Calculated properties

crystal	symmetry	case	method	result
ordered CdSe0.5Te0.5	I-42d	at 1.5 GPa	DFT (r2SCAN)	V/N 30.9 A^3/atom
ScZr3Al2	P-4m2	-	MACE-MPA-0 (machine-learned potential)	V/N 21.6 A^3/atom
LaZrCo2Si2	P-3m1	-3% biaxial strain in the (0001) plane	DFT (r2SCAN)	lowest zone-centre optic mode frequency (negative when imaginary) 84.48 cm⁻¹
W3NbSi8	P4/mmm	-	hybrid DFT (HSE06)	calculated VBM–CBM gap 0.00 eV
AuGa2AlAs4	I-42m	-	DFT (PBEsol)	V/N 23.0 A^3/atom
YGaGe2	P4/mmm	-	DFT (PBEsol)	V/N 19.0 A^3/atom
TiSnS2Se2	Pm	-	r2SCAN+D3(BJ)	lowest zone-centre optic mode frequency (negative when imaginary) 53.17 cm⁻¹
Ba2ZrSnO6	Fm-3m	-	RPA@r2SCAN	formation energy per atom -3.09 eV per atom
Li2AgCu2	I4/mmm	-	r2SCAN+SOC	near-Fermi-level density of states (DOS, window half-width ≈ 0.4 eV) 0.278 states/eV per atom
MgSc2O4	Imma	-	hybrid DFT (HSE06)	calculated VBM–CBM gap 6.07 eV
K2Ca2BiAs	P4mm	(001) biaxial strain, ε = +1.5%	SevenNet-0 (machine-learned potential)	ΔE vs. the undeformed cell 1.411 meV per atom; mean in-plane normal stress in the tension-positive convention 0.392 GPa
PtSiP2	P-4m2	-	PET-OMat-S (machine-learned potential)	K0 115 GPa
Ca2NiPtN	P4/mmm	-	DFT (PBEsol)	formation energy per atom -0.72 eV per atom
Cs2GeCl5I	I4mm	-	r2SCAN+D3(BJ)	average electron effective mass 0.50 m₀
CSi3	P2/m	-	mTASK	near-Fermi-level density of states (DOS, window half-width ≈ 0.2 eV) 0.160 states/eV per atom
ScPd2AgGa2	P-3m1	-	PBEsol+DMFT	largest screened d-shell local moment in the paramagnetic phase 0.007 μ_B; largest instantaneous d-shell moment m_inst 0.737 μ_B; quasi-particle mass in units of the bare band mass 1.009
GaAl3N4	P3m1	at 5 GPa	PET-OMat-S (machine-learned potential)	V/N 10.6 A^3/atom
YCo2Si2	I4/mmm	on the lattice of YAu2Si2	PBEsol+SOC	calculated VBM–CBM gap 0.00 eV
HfAuCuZn	F-43m	-	SCAN	calculated VBM–CBM gap 0.00 eV
ScPdCuSn	F-43m	-	BLYP	formation energy per atom -0.52 eV per atom
In2BiTe	R-3m	-	DFT (r2SCAN)	θD from elastic constants 174.5 K
NbWSSe3	P3m1	at 4 GPa	HSE06+D3(BJ)	V/N 18.1 A^3/atom
ordered In0.75Al0.25P0.75As0.25	R3m	-	HISS	calculated VBM–CBM gap 2.08 eV
Ga2Sc2BN5	Imm2	constrained to the Ga2Al2BN5 lattice	hybrid DFT (HSE06)	mean NN distance 1.817 Å; average distance from the Sc site to its 4 nearest neighbors 1.963 Å